{"formula": "orthorhombic RbKPdBr4 (rubidium potassium palladium bromide)", "sg": "Pmmm", "case": "1.5 GPa", "xc": "vdW-DF2", "mean atomic volume [Å3/atom]": 33.4}
{"formula": "monoclinic Cu2GeS3", "sg": "Cc", "case": "(001) in-plane biaxial strain of +1.5%, no out-of-plane cell relaxation", "xc": "DFT (r2SCAN)", "strain energy [meV atom⁻¹]": 4.989, "mean biaxial stress (tension positive) [GPa]": 2.814}